Computed values

| Compound | Space group | Case | experimental value | Functional | Remark | Result |
|---|---|---|---|---|---|---|
| AgBiO2 | Aem2 | - | - | HSE | - | calculated band gap 1.86 eV |
| CaCuAl4As2 | R-3m | - | - | r²SCAN | - | net moment 0.00 μB per atom |
| Nb3Ge | P42/n | - | - | r²SCAN | - | bulk modulus 185 GPa |
| Ge1 Ni1 Pr1 | Pnma | - | - | r²SCAN | - | resistivity at 300 K 123.0 μΩ cm |
| N5 Nb1 Ti4 | I4/m | - | - | anisotropic Eliashberg theory in r2SCAN | - | superconducting temperature by anisotropic Eliashberg theory in r2SCAN 14.6 K |
| Ba(O2)3 | C2/c | - | - | r²SCAN | - | volume 16.3 Å³ per atom |
| Al1 K5 O4 | Pca2$_{1}$ | - | - | r²SCAN | - | volume 18.3 Å³ per atom |
| As2 B5 O26 P4 Pt1 V1 | P2 | - | - | HSE | - | calculated band gap 2.33 eV |
| I3 Re1 | R-3m | - | I3 Re1 (phase not stated): density 6.37 g/cm³ | r²SCAN | - | density 5.88 g/cm³; energy above competing phases 13 meV/atom; cohesive energy 2.88 eV/atom |
| Ga2 O9 Tb4 | P2$_{1}$/c | - | - | r²SCAN | 4f moments left out | net moment 0.00 μB per atom |
| Sb8O8BrCl3F4 | Pm | - | - | Meep, on r2SCAN+rVV10 with the gap of HSE06 | - | wire-grid extinction ratio at 193 nm 31.6 dB; wire-grid transmittance at 193 nm 31 % |
| C2 N4 Th1 | Fddd | - | - | HSE | - | calculated band gap 4.48 eV |
| Ca1 Nd3 Te4 | Cmmm | - | - | r²SCAN | - | energy of formation -1.72 eV per atom |
| Al1 Cu1 Te2 | Pmc2$_{1}$ | - | - | r2SCAN+rVV10 | - | energy of formation -0.39 eV per atom |
| CH2 | P21/m | - | - | HSE06+D3 | - | energy of formation -0.20 eV per atom |
| Na2AlNbO5 | Ima2 | - | - | HSE | - | calculated band gap 4.06 eV |
| B2O3NH3 | R3 | - | - | HSE | - | calculated band gap 6.33 eV |
| Rh1 Te3 | P2$_{1}$/c | (11-1) face | - | r2SCAN+rVV10 | - | surface energy 0.61 J/m² |
| I2 Na4 O1 | I4/mmm | - | - | DD-r2SCANH with spin-orbit coupling | - | excess of the least direct gap over the band gap by DD-r2SCANH 0.00 eV |
| Be1 Pt1 S2 | P-4m2 | temperature: 300 | - | Boltzmann equation in r2SCAN | - | mean lattice thermal conductivity at 300 K by the Boltzmann equation in r2SCAN 46.87 W/(m K); lattice thermal conductivity in r2SCAN at 300 K in the worst direction 17.09 W/(m K); ratio of the lattice thermal conductivity in r2SCAN at 300 K in the best direction to that in the worst 3.6; mean width of the phonons, as a share of their frequency, in r2SCAN at 300 K 0.3 %; share of the lattice thermal conductivity that is tunnelling between modes at 300 K by the Boltzmann equation in r2SCAN 0.11 % |
| As2 Se1 Te2 | P2$_{1}$/c | - | As2 Se1 Te2 (amorphous): optical gap 0.83 eV (298 K, glass; edge at 15% transmission, 0.178 cm thick (absorption about 8 cm-1), optical transmission) | HSE | - | calculated band gap 0.87 eV |
| Se1 Te3 Y1 | P4/nmm | - | - | r²SCAN | - | plasma frequency along a 7.69 eV; plasma frequency along b 7.69 eV; plasma frequency along c 0.25 eV; mean plasma frequency within the layers in r2SCAN 7.69 eV |
| P4 Se3 Te1 W2 | Pm | - | - | r2SCAN+rVV10 | - | shear modulus 28 GPa; Young's modulus 67 GPa |
| Mn5 O8 Zn3 | R-3m | - | - | r2SCAN+U | - | density 5.92 g/cm³; energy above competing phases 52 meV/atom |